Computed values

With WC, we obtain for Ag3Rb2KSb2 [R-3m] (remark: doubtful: it includes the strain energy of another functional's geometry) an alloy formation enthalpy from the R$\bar{3}$m parent compounds K$_3$Ag$_3$Sb$_2$ and Rb$_3$Ag$_3$Sb$_2$ of 16.63 meV atom⁻¹.